Formula & Space group & Theory & Result \\
\hline
Zn$_{5}$HfMg$_{4}$ & P4/mmm, #123 & r²SCAN & interband ε2 (0.5 eV) 128; interband ε2 (0.75 eV) 105; interband ε2 (1 eV) 65; interband ε2 (1.25 eV) 48; interband ε2 (1.5 eV) 36; interband ε2 (2 eV) 22 \\
LaYAg2 & P4/mmm & r²SCAN & interband ε2 (3 eV) 7.2; interband ε2 (5 eV) 5.4 \\
AlGaCuNi & F$\bar{4}$3m, #216 & r²SCAN & interband ε2 (0.5 eV) 5.5; interband ε2 (0.75 eV) 3.4; interband ε2 (1 eV) 3.5; interband ε2 (1.25 eV) 2.1; interband ε2 (1.5 eV) 2.2; interband ε2 (2 eV) 26 \\
Pd$_{2}$Mg$_{9}$La & I4$_{1}$/amd, #141 & r²SCAN & interband ε2 (3 eV) 9.6; interband ε2 (5 eV) 2.8 \\
cubic Laves phase Fe$_{2}$Gd & - & r²SCAN & interband ε2 (0.5 eV) 49; interband ε2 (0.75 eV) 44; interband ε2 (1 eV) 34; interband ε2 (1.25 eV) 35; interband ε2 (1.5 eV) 28; interband ε2 (2 eV) 25 \\
NiCu3Zn2 & C2/m & r²SCAN & interband ε2 (0.5 eV) 94; interband ε2 (0.75 eV) 62; interband ε2 (1 eV) 34; interband ε2 (1.25 eV) 24; interband ε2 (1.5 eV) 20; interband ε2 (2 eV) 13 \\
GaRu$_{3}$Hf$_{2}$ & P4/mmm, #123 & r²SCAN & interband ε2 (3 eV) 19; interband ε2 (5 eV) 12 \\
YRu4P2 & P42/mnm & r²SCAN & interband ε2 (3 eV) 18; interband ε2 (5 eV) 8.1 \\
Pt$_{2}$Ca$_{3}$Sb$_{3}$ & Cmcm, #63 & r²SCAN & interband ε2 (0.5 eV) 17; interband ε2 (0.75 eV) 14; interband ε2 (1 eV) 14; interband ε2 (1.25 eV) 13; interband ε2 (1.5 eV) 13; interband ε2 (2 eV) 15 \\
Al$_{2}$Pd$_{5}$Mg & Pbam, #55 & r²SCAN & interband ε2 (3 eV) 9.2; interband ε2 (5 eV) 5.1 \\
Li2ZrAs2 & P-3m1 & r²SCAN & interband ε2 (0.5 eV) 0.12; interband ε2 (0.75 eV) 4.6; interband ε2 (1 eV) 11; interband ε2 (1.25 eV) 14; interband ε2 (1.5 eV) 20; interband ε2 (2 eV) 17 \\
W$_{2}$La$_{3}$N$_{6}$ & I4/mmm, #139 & r²SCAN & interband ε2 (0.5 eV) 37; interband ε2 (0.75 eV) 22; interband ε2 (1 eV) 13; interband ε2 (1.25 eV) 5.8; interband ε2 (1.5 eV) 4.5; interband ε2 (2 eV) 2.7 \\
Mn$_{2}$YBaS$_{5}$ & P4/mmm, #123 & r²SCAN & interband ε2 (0.5 eV) 0.00; interband ε2 (0.75 eV) 0.05; interband ε2 (1 eV) 0.21; interband ε2 (1.25 eV) 0.39; interband ε2 (1.5 eV) 0.50; interband ε2 (2 eV) 1.4 \\
ZnPt$_{5}$Ni$_{4}$ & P4/mmm, #123 & r²SCAN & interband ε2 (0.5 eV) 84; interband ε2 (0.75 eV) 51; interband ε2 (1 eV) 36; interband ε2 (1.25 eV) 29; interband ε2 (1.5 eV) 30; interband ε2 (2 eV) 20 \\
AlTaGe & C2/c, #15 & r²SCAN & interband ε2 (3 eV) 14; interband ε2 (5 eV) 18 \\
Pt$_{9}$MgSc$_{2}$ & P4/mmm, #123 & r²SCAN & interband ε2 (3 eV) 17; interband ε2 (5 eV) 8.3 \\
SnNi$_{9}$Zr$_{2}$ & P4/mmm, #123 & r²SCAN & interband ε2 (0.5 eV) 14; interband ε2 (0.75 eV) 41; interband ε2 (1 eV) 51; interband ε2 (1.25 eV) 42; interband ε2 (1.5 eV) 55; interband ε2 (2 eV) 33 \\
In$_{2}$AuRh$_{2}$ & P4/mbm, #127 & r²SCAN & interband ε2 (0.5 eV) 57; interband ε2 (0.75 eV) 42; interband ε2 (1 eV) 29; interband ε2 (1.25 eV) 24; interband ε2 (1.5 eV) 23; interband ε2 (2 eV) 15 \\
Zn$_{6}$PdLa & P4/mmm, #123 & r²SCAN & interband ε2 (0.5 eV) 100; interband ε2 (0.75 eV) 73; interband ε2 (1 eV) 47; interband ε2 (1.25 eV) 40; interband ε2 (1.5 eV) 32; interband ε2 (2 eV) 17 \\
Y2NiAu3Al4 & P-4m2 & r²SCAN & interband ε2 (3 eV) 8.3; interband ε2 (5 eV) 6.9 \\
Al$_{3}$GaPt$_{4}$ & R3, #146 & r²SCAN & interband ε2 (3 eV) 16; interband ε2 (5 eV) 7.5 \\
tantalum digermanide & I4/mmm, #139 & r²SCAN & interband ε2 (0.5 eV) 10; interband ε2 (0.75 eV) 15; interband ε2 (1 eV) 18; interband ε2 (1.25 eV) 27; interband ε2 (1.5 eV) 33; interband ε2 (2 eV) 24 \\
Co$_{3}$HfB & Pm$\bar{3}$m, #221 & r²SCAN & interband ε2 (3 eV) 16; interband ε2 (5 eV) 13 \\
Ti4MnBe3 & P4/mmm & r²SCAN & interband ε2 (0.5 eV) 49; interband ε2 (0.75 eV) 27; interband ε2 (1 eV) 27; interband ε2 (1.25 eV) 23; interband ε2 (1.5 eV) 22; interband ε2 (2 eV) 28 \\